{"compound": "ordered Mg₀.₅Zn₀.₅Se", "space_group": "P3m1", "system": "+1.5% axial strain in the [0001] direction", "method": "PET-MAD-S 1.6+D3(BJ) (machine-learned potential)", "energy relative to the unstrained cell [meV/atom]": 1.535, "uniaxial stress, positive in tension [GPa]": 1.312}
{"compound": "NiCuPTe₂", "space_group": "Cmc2₁", "system": "at the lattice parameters of PtCuPTe₂", "method": "LDA", "theoretical band gap [eV]": 0.00}
{"compound": "IrCo2Ni8", "space_group": "C2/m", "system": "-2% uniaxial strain along [010]", "method": "GGA-PBEsol", "net moment [μB/atom]": 0.78}
{"compound": "CaIrIn", "space_group": "Pnma", "method": "HSE", "density of states within about 0.4 eV of the Fermi level [states/eV per atom]": 0.391, "shear modulus (Hill average) [GPa]": 27.83, "Young's modulus (Hill average) [GPa]": 75.51, "Poisson's ratio (Hill average)": 0.357, "longitudinal speed of sound in a polycrystal [km/s]": 3.772, "transverse speed of sound in a polycrystal [km/s]": 1.781}
{"compound": "CaPt₂ZnGe", "space_group": "P4/nmm", "method": "r2SCAN-L", "energy of formation [eV/atom]": -0.77}
{"compound": "ordered Hg₀.₅Mg₀.₅S₀.₇₅Te₀.₂₅", "space_group": "Cm", "method": "r²SCAN", "density [g/cm³]": 5.238, "mean distance to the nearest neighbour [Å]": 2.514, "lattice constant a [Å]": 13.88, "lattice constant b [Å]": 4.251, "lattice constant c [Å]": 7.362, "β of the conventional cell [°]": 100.4}
{"compound": "Sc6SnGeS4", "space_group": "C2/m", "method": "GGA-PBEsol", "volume [Å³/atom]": 18.6}
{"compound": "B₅PAs₂Sb₂", "space_group": "I4̄m2", "method": "GGA-PBEsol", "hole mass (harmonic mean over directions) [m_e]": 0.230, "shear modulus (Hill average) [GPa]": 109.6, "Young's modulus (Hill average) [GPa]": 256.0, "elastic constant C11 [GPa]": 289.0, "elastic constant C12 [GPa]": 24.43}
{"compound": "Au₃Cu₂", "space_group": "P3̄m1", "method": "GGA-PBEsol", "density of states within about 0.2 eV of the Fermi level [states/eV per atom]": 0.327}
{"compound": "ordered Cd₀.₅Hg₀.₅Se", "space_group": "Fd3̄m", "method": "GGA-PBEsol", "density of states within about 0.4 eV of the Fermi level [states/eV per atom]": 0.381, "energy relative to the P4/mmm order [meV/atom]": 15.90}
{"compound": "Ca2RhAlO6", "space_group": "C2/m", "method": "GGA-PBEsol", "density of states within about 0.2 eV of the Fermi level [states/eV per atom]": 0.579, "spin polarisation near the Fermi level [%]": -9.73, "largest spin moment on one atom [μB]": 0.476}
{"compound": "Ni₂Co₃Ru₅", "space_group": "Amm2", "system": "ordering with Amm2 symmetry, 40% of pairs unlike", "method": "MACE-MPA-0 (machine-learned potential)", "energy relative to the Amm2 order with 60% unlike pairs [meV/atom]": 12.53}